Formula  Case  Functional  Remark  Mean Z* of Ba [e]  Mean Z* of Hf [e]  Mean Z* of O [e]
tetragonal (P42/nmc) HfO2 with Ba on 6.25% of the cation sites and compensating vacancies on 3.12% of the O sites  clamped to the polar phase's (111) plane at +2% biaxial strain, in its own lowest orientation, one quasi-random Hf30Ba2O62 cell  r2SCAN+rVV10  the tetragonal cell is distorted, and is tetragonal only on average  2.83  5.16  -2.59